Simulation summary

- 4H-CSi, substitutional Ti impurity at the Si site adjacent to a substitutional Cl impurity at the C site, 4H polytype, charge 0, spin 1/2, on the quasi-cubic site of C and the quasi-cubic site of Si, about Cs symmetry, nucleus: Si with 4 C at 1.83 to 1.90 Å, 3.23 Å from the atom with the most spin, mean of 2 alike: DD-PBE0 on HSE06 geometries (remark: the ground state is unsure; the isotropic part lacks core polarization) ²⁹Si isotropic hyperfine coupling constant -12.2 MHz, axial spin-dipolar term b of the ²⁹Si A-tensor (A∥ = a_iso + 2b) -0.98 MHz
- Si, interstitial Mn adjacent to a substitutional Ga impurity, charge +1, spin 5/2, about C3v symmetry, nucleus: Si with 4 Si at 2.34 to 2.36 Å, 4.86 Å from the atom with the most spin, mean of 3 alike: PBEsol on HSE06 geometries (remark: the isotropic part lacks core polarization) ²⁹Si isotropic hyperfine coupling constant -3.85 MHz, axial spin-dipolar term b of the ²⁹Si A-tensor (A∥ = a_iso + 2b) -1.03 MHz